First-principles data

With r2SCAN+U, we obtain for FeCrO4 (iron(II) chromate) in No. 7 a maximum magnetic moment on an individual atom of 3.86 Bohr magnetons, a μ0M of 0.00 T and an energy of the lowest non-ferromagnetic order relative to the ferromagnetic state of -27 meV per magnetic atom.
With r2SCAN, we obtain for MnBeB in No. 62 a maximum magnetic moment on an individual atom of 2.08 Bohr magnetons, a μ0M of 0.00 T, a spin polarization ratio at the Fermi energy (absolute value) of 0.0 % and an energy of the lowest non-ferromagnetic order relative to the ferromagnetic state of -22.9 meV per magnetic atom.
With r2SCAN, we obtain for Cs3AgCoO4 in No. 12 a maximum magnetic moment on an individual atom of 2.90 Bohr magnetons, a μ0M of 0.00 T and an energy of the lowest non-ferromagnetic order relative to the ferromagnetic state of -24 meV per magnetic atom.
With r2SCAN+U, we obtain for pyroxene SrCoGe2O6 a maximum magnetic moment on an individual atom of 2.64 Bohr magnetons, a μ0M of 0.00 T and an energy of the lowest non-ferromagnetic order relative to the ferromagnetic state of -3 meV per magnetic atom.
Calculations on Ru2PdPt6Pb in I4/mmm with r2SCAN (remark: the magnetic order is undecided) yield a maximum magnetic moment on an individual atom of 0.47 Bohr magnetons, a μ0M of 0.11 T, a spin polarization ratio at the Fermi energy (absolute value) of 8 % and an energy of the lowest non-ferromagnetic order relative to the ferromagnetic state of 0.8 meV per magnetic atom.
With r2SCAN, we obtain for Mn2BiSb in P-6m2 a maximum magnetic moment on an individual atom of 4.02 Bohr magnetons, a μ0M of 0.98 T, a spin polarization ratio at the Fermi energy (absolute value) of 9 % and an energy of the lowest non-ferromagnetic order relative to the ferromagnetic state of 94 meV per magnetic atom.
Calculations on Cs3Mo2Br9 in No. 164 with r2SCAN+rVV10 yield a maximum magnetic moment on an individual atom of 2.10 Bohr magnetons, a μ0M of 0.00 T and an energy of the lowest non-ferromagnetic order relative to the ferromagnetic state of -37.5 meV per magnetic atom.
With r2SCAN, we obtain for GdAuAs2 in No. 64 (remark: the magnetic order is undecided) a maximum magnetic moment on an individual atom of 7.02 Bohr magnetons, a μ0M of 0.00 T, a spin polarization ratio at the Fermi energy (absolute value) of 0.0 % and an energy of the lowest non-ferromagnetic order relative to the ferromagnetic state of -3 meV per magnetic atom.
Calculations on CsNiF4 in No. 51 with r2SCAN+U yield a maximum magnetic moment on an individual atom of 0.89 Bohr magnetons, a μ0M of 0.00 T and an energy of the lowest non-ferromagnetic order relative to the ferromagnetic state of -16 meV per magnetic atom.
With r2SCAN, we obtain for Ba5Mn6C2P6 in No. 139 a maximum magnetic moment on an individual atom of 3.75 Bohr magnetons, a μ0M of 0.00 T, a spin polarization ratio at the Fermi energy (absolute value) of 0.0 % and an energy of the lowest non-ferromagnetic order relative to the ferromagnetic state of -417 meV per magnetic atom.
Calculations on TlCu2PdO4 in No. 139 with HSE06+D3 yield a maximum magnetic moment on an individual atom of 0.66 Bohr magnetons, a μ0M of 0.00 T and an energy of the lowest non-ferromagnetic order relative to the ferromagnetic state of -35 meV per magnetic atom.
With r2SCAN+U+rVV10, we obtain for FeBr2·2H2O in No. 8 a maximum magnetic moment on an individual atom of 3.41 Bohr magnetons, a μ0M of 0.00 T and an energy of the lowest non-ferromagnetic order relative to the ferromagnetic state of -32.5 meV per magnetic atom.